{"compound": "Ti3In3Al2", "space_group": "P-62m", "system": "(10-10) surface, 19.2 Å film", "method": "HSE12s", "remark": "doubtful: it includes the strain energy of another functional's geometry", "specific surface energy [J/m²]": 1.38}
{"compound": "In5AlN4As2", "space_group": "P3m1", "system": "neutral As vacancy (next to 4 In), 36-atom cell, from the pure elements", "method": "BEEF-vdW", "remark": "doubtful: it includes the strain energy of another functional's geometry", "defect formation enthalpy ΔH_f [eV]": -1.72}
{"compound": "Co₃Ni₂(112̄0) slab", "space_group": "R3̄m, rhombohedral", "system": "t_film = 3.7 Å", "method": "r2SCAN", "specific surface energy [J/m²]": 2.55}
{"compound": "Ca₅Ir₃O₁₂", "space_group": "P6̄2m, hexagonal", "system": "Sr on the Ca site (Sr(Ca)) (6-fold site), substitution level 1/10", "method": "mBEEF", "density of states N(E) averaged over approximately E_F ± 0.4 eV [states/eV per atom]": 0.511}
{"compound": "PuRh₃(111) slab", "space_group": "Pm3̄m, cubic", "system": "t_film = 9.1 Å", "method": "HSE03", "density of states N(E) averaged over approximately E_F ± 0.2 eV [states/eV per atom]": 1.098}
{"compound": "Bi₂O₃(010) slab", "space_group": "Pbcn, orthorhombic", "system": "t_film = 7.8 Å", "method": "r2SCAN+D4", "ionisation energy [eV]": 5.08}
{"compound": "Pd₂Au₃In₂", "space_group": "C2/m, monoclinic", "method": "vdW-DF3-opt2", "calculated VBM–CBM gap [eV]": 0.00}
{"compound": "Ba2SrSTeSe", "space_group": "Pm", "method": "PBEsol", "volume [Å3/atom]": 34.5}
{"compound": "WTi₃O₈", "space_group": "Pmm2, orthorhombic", "system": "neutral missing O atom (v(O)) (site 4 of 6), supercell size: 24 atoms, reference: pure elements", "method": "r2SCAN+rVV10", "remark": "doubtful: it includes the strain energy of another functional's geometry", "defect formation enthalpy ΔH_f [eV]": 4.87}
{"compound": "wolframite-type MgMoO₄", "system": "Pd on the Mo site (Pd(Mo)), substitution level 1/4", "method": "PBEsol", "M_tot per cell [μB]": 2, "largest atomic spin magnetic moment [μB]": 0.492}
{"compound": "RhCu₂In", "space_group": "I4̄m2, tetragonal", "system": "neutral Cu-on-Rh antisite defect (Cu(Rh)), periodic cell with 32 atoms", "method": "PBEsol", "density of states N(E) averaged over approximately E_F ± 0.4 eV [states/eV per atom]": 0.379}
{"compound": "MgCd₂Se₃(101̄0) slab", "space_group": "P3̄m1, trigonal", "system": "t_film = 6.8 Å", "method": "r2SCAN", "specific surface energy [J/m²]": 0.72}
{"compound": "NaRaIrH₆", "space_group": "F4̄3m, cubic", "system": "neutral Ir-on-Na antisite defect (Ir(Na)), periodic cell with 36 atoms", "method": "TASK", "M_tot per cell [μB]": 1.997, "largest atomic spin magnetic moment [μB]": 1.879}
{"compound": "Ti₃MoC₄", "space_group": "R3̄m, rhombohedral", "method": "rev-vdW-DF2", "density of states N(E) averaged over approximately E_F ± 0.2 eV [states/eV per atom]": 0.295}
{"compound": "CdZnSiGeAs₄", "space_group": "I4̄, tetragonal", "method": "PBEsol", "elastic tensor component C33 [GPa]": 94.51, "elastic tensor component C44 [GPa]": 46.69, "maximum zone-centre phonon frequency ω_max of the modelled cell [cm^-1]": 371.0, "enthalpy of mixing ΔH_mix from the I4̄ end members CdZnSi₂As₄ and CdZnGe₂As₄ [meV/atom]": 1.804, "Poisson's ratio (Hill)": 0.277, "polycrystalline P-wave velocity [km/s]": 4.691}
{"compound": "Mn₃Ga₄", "space_group": "R3̄m, rhombohedral", "method": "PBEsol", "density of states N(E) averaged over approximately E_F ± 0.2 eV [states/eV per atom]": 0.530, "spin polarization near the Fermi level [%]": -45.31, "Hill-averaged shear modulus G_H [GPa]": 49.46, "E_Hill [GPa]": 130.7, "elastic tensor component C11 [GPa]": 214.7, "elastic tensor component C12 [GPa]": 113.2}
{"compound": "Ca₂PtAu", "space_group": "Amm2, orthorhombic", "system": "Cu on the Pt site (Cu(Pt)), substitution level 1/6", "method": "PBEsol", "density of states N(E) averaged over approximately E_F ± 0.4 eV [states/eV per atom]": 0.389}
{"compound": "RuAl₆", "space_group": "Cmcm, orthorhombic", "system": "Ge on the Ru site (Ge(Ru)), substitution level 1/4", "method": "HSE03+SOC", "density of states N(E) averaged over approximately E_F ± 0.4 eV [states/eV per atom]": 0.328}
{"compound": "BeZn₂STe₂(101̄0) slab", "space_group": "P6₃mc, hexagonal", "system": "t_film = 10.4 Å", "method": "HSE12+SOC", "calculated smallest direct gap [eV]": 2.479}
{"compound": "ScSbO₄(001) slab", "space_group": "P2₁/c, monoclinic", "system": "t_film = 13.2 Å", "method": "LDA", "CBM depth below vacuum [eV]": 4.99}
{"compound": "Ti₈Si", "space_group": "I4/mmm, tetragonal", "method": "WC", "density of states N(E) averaged over approximately E_F ± 0.2 eV [states/eV per atom]": 1.239}
{"compound": "MoPtPdNi(110) slab", "space_group": "P4mm, tetragonal", "system": "t_film = 3.8 Å", "method": "HSE06", "calculated VBM–CBM gap [eV]": 0.00}
{"compound": "Pb₂STe", "space_group": "P1̄, triclinic", "method": "r2SCAN", "cell parameter a [angstrom]": 4.412, "cell length b [angstrom]": 7.601, "lattice parameter c [angstrom]": 7.705}
{"compound": "SrMgIrGe₂", "space_group": "I4̄m2, tetragonal", "system": "Pb on the Ge site (Pb(Ge)), substitution level 1/10", "method": "r2SCAN+SOC", "remark": "doubtful: it includes the strain energy of another functional's geometry", "substitutional energy [eV]": 0.83}